Simulation summary

r²SCAN gives ordered PdAl$_{0.875}$Ga$_{0.125}$ (Fd$\bar{3}$m) (far pair) a shortest Ga–Ga distance of 5.290 Å.
r²SCAN predicts that Ga$_2$Al$_{16}$Rh$_{15}$Ir$_3$ (C2/m) (close pair) has a shortest Ga–Ga distance of 2.988 Å.
r²SCAN gives GaAl$_5$Ag$_3$Pd$_3$La$_3$ (Cm) (close pair) a shortest Ga–Ga distance of 4.054 Å.
r²SCAN predicts that ordered Hf$_{0.5}$Ti$_{0.5}$Al$_{1.875}$Ga$_{0.125}$ (Imm2) (close pair) has a shortest Ga–Ga distance of 2.612 Å.